Computed values

r²SCAN run on NaBaTaReO6 (F-43m) finished: V/N = 13 Å3/atom
r²SCAN run on monoclinic IrPSb (P21/c) finished: V/N = 19 Å3/atom
r²SCAN run on trigonal LiS2Sc (P-3m1) finished: V/N = 18 Å3/atom
HSE06+D3 run on monoclinic BiClO2Zn (P21/m) finished: V/N = 17 Å3/atom